Simulation summary

crystal & system & functional & remark & distance from the emptied site to the nearest Al (after relaxation) [Å] \\
\hline
wurtzite-phase AlN(0001) layer between two aluminum (111) contacts held at the same potential & 8 cation planes thick, fcc Al strained to fit the film, abrupt single-domain model, polarized from bottom to top, with one N vacancy in the outermost layer at the top interface, one per 58 Å², neutral cell & r2SCAN+rVV10 & not checked against measurements; an electrode reconstructed & 1.88 \\